Simulation summary

- MnPtNi2N (P4/mmm), spins parallel: DFT-LDA volume 11 Å³ per atom
- LiCdI3 (C2/m): rev-vdW-DF2 electron effective mass 0.33 electron masses
- Cd<sub>3</sub>CaO<sub>4</sub> (Cmmm, orthorhombic): r2SCAN meta-GGA formation energy -1.8 eV per atom
- BaTiSe<sub>3</sub> (Pm-3m, cubic): DFT (PBEsol) formation energy -1.5 eV per atom
- Mg2CoAs2O8 (P-1): DFT (PBEsol) magnetic moment 0.2 μB per atom
- YInAl<sub>2</sub>O<sub>6</sub> (Cm, monoclinic): DFT (PBEsol) (remark: without LO-TO splitting) highest zone-center phonon 794 cm⁻¹
- CrNi6Sn (P4/mmm), -1% uniaxial strain along [001]: DFT (PBEsol) lattice constant a 3.603 Å, lattice constant c 7.083 Å, density 9.441 g/cm³, mean distance to the nearest neighbour 2.468 Å, shortest distance from Ni to its first shell of neighbours 2.441 Å, longest distance from Ni to its first shell of neighbours 2.615 Å
- LuScSb (I4/mmm, tetragonal): PET-OMat-S (machine-learned potential) elastic constant C44 35.09 GPa, Poisson's ratio (Hill average) 0.258, longitudinal speed of sound in a polycrystal 4.018 km/s, transverse speed of sound in a polycrystal 2.296 km/s, elastic Debye temperature 260.4 K
- Ag<sub>12</sub>In<sub>3</sub>Au (Fmm2, orthorhombic): r2SCAN meta-GGA lattice constant a 9.608 Å, lattice constant b 11.88 Å, lattice constant c 10.12 Å, density 10.55 g/cm³, mean distance to the nearest neighbour 2.919 Å
- CaSc<sub>2</sub>TiP<sub>4</sub> (P2/m, monoclinic): DFT (PBEsol) volume 18 Å³ per atom
- Sc<sub>6</sub>AlN<sub>7</sub> (I4/mmm, tetragonal), at 1.5 GPa: r2SCAN meta-GGA computed smallest direct gap 0.383 eV
- NaRhSe<sub>2</sub> (R-3m, rhombohedral): r2SCAN meta-GGA hole mass (harmonic mean over directions) 1.607 m_e
- Mn<sub>2</sub>CuNiSe<sub>4</sub> (P-42m, tetragonal): optB88-vdW density of states within about 0.2 eV of the Fermi level 0.501 states/eV per atom, spin polarisation near the Fermi level 93.79 %, largest spin moment on one atom 3.426 μB
- S (P3<sub>2</sub>21, trigonal): TASK hole mass (harmonic mean over directions) 1.613 m_e
- W2Mo2CrN5 (P3m1), at 15 GPa: MGGAC density of states within about 0.4 eV of the Fermi level 0.647 states/eV per atom
- Ta<sub>2</sub>SnSi<sub>3</sub>C<sub>6</sub> (P1, triclinic): r2SCAN meta-GGA density of states within about 0.4 eV of the Fermi level 0.236 states/eV per atom